Calculations on monoclinic Ir2LaCa3 in No. 12 with DFT (r2SCAN) yield a n(La 5d) per atom summed over filled states of 2.3, a La 5d-band center vs. EF (occupied states) of -2.15 eV, a n(La 4f) per atom summed over filled states of 0.2, a La 4f-band center vs. EF (occupied states) of -1.61 eV, a n(Ir 5d) per atom summed over filled states of 8.5 and an Ir 5d-band center vs. EF (occupied states) of -2.07 eV. Calculations on monoclinic Pa3TlRb2Se8 in No. 8 with r2SCAN+rVV10 yield a nearest-neighbour Pa–Se distance of 2.77 Å, a nearest-neighbour Tl–Se distance of 2.89 Å and a nearest-neighbour Rb–Se distance of 3.33 Å. Calculations on monoclinic Ba5Sb2O11 in No. 15 with DFT (r2SCAN) yield an average QTAIM atomic volume of Ba of 23.3 Å³, an average QTAIM atomic volume of Sb of 9.1 Å³ and an average QTAIM atomic volume of O of 14.4 Å³. Calculations on Cs3NaBe2F8 in P-3m1 with DFT (r2SCAN) yield a splitting of the top two valence bands of 0.00 eV. With DFT (r2SCAN), we obtain for orthorhombic SnCa2Ba in No. 63 a Bader partial charge averaged over Ba sites of 0.99 e and a Bader partial charge averaged over Sn sites of -2.64 e. With r2SCAN+U, we obtain for monoclinic RbNa2Fe3P4O14Cl in No. 15 a bulk elastic modulus of 64 GPa. With DFT (r2SCAN), we obtain for cubic DyH2 a Dy 5d contribution to N(EF) in states per eV per Dy atom of 0.58 and a H 1s contribution to N(EF) in states per eV per H atom of 0.005. With DFT (r2SCAN), we obtain for orthorhombic CuCo2Ge2 in No. 51 a Co 3d contribution to N(EF) in states per eV per Co atom of 0.66, a Cu 3d contribution to N(EF) in states per eV per Cu atom of 0.092, a Ge 4s contribution to N(EF) in states per eV per Ge atom of 0.030 and a Ge 4p contribution to N(EF) in states per eV per Ge atom of 0.22. Calculations on orthorhombic Al3NiY in No. 62 with DFT (r2SCAN) yield an average QTAIM atomic volume of Y of 16.7 Å³, an average QTAIM atomic volume of Ni of 28.2 Å³ and an average QTAIM atomic volume of Al of 13.9 Å³. Calculations on hexagonal Au3Pd3Zr in No. 176 with DFT (r2SCAN) yield a Bader partial charge averaged over Zr sites of 1.89 e, a Bader partial charge averaged over Pd sites of -0.12 e and a Bader partial charge averaged over Au sites of -0.51 e. Calculations on Ca2NiPt4Si3 in P-4m2 with DFT (r2SCAN) (remark: elastically unstable) yield an elastic tensor component C11 of 169 GPa, an elastic tensor component C12 of 87.8 GPa, an elastic tensor component C13 of 142 GPa, an elastic tensor component C33 of 200 GPa, an elastic tensor component C44 of 34.3 GPa and an elastic tensor component C66 of -11.7 GPa. With DFT (r2SCAN), we obtain for trigonal NiSrLi2H8 in No. 164 an average QTAIM atomic volume of Li of 3.4 Å³, an average QTAIM atomic volume of Sr of 19.2 Å³, an average QTAIM atomic volume of Ni of 11.3 Å³ and an average QTAIM atomic volume of H of 9.3 Å³. Calculations on La2Pt3AgZn4 in P-4m2 with DFT (r2SCAN) yield a colour parameter L* of 78, an a* (CIELAB colour) of 4, a b* value of 8 and a chroma (C*ab) of 9. Calculations on tetragonal Al2AgPd in No. 123 with DFT (r2SCAN) yield an avg. Im ε_inter for λ from 800 to 2500 nm of 7.2. Calculations on monoclinic ScEuGe2O7 in No. 5 with hybrid DFT (HSE06) yield a calculated bandgap energy of 3.5 eV. Calculations on triclinic RbMnC2O6 in No. 2 with hybrid DFT (HSE06) yield a calculated direct gap Eg^dir of 3.07 eV.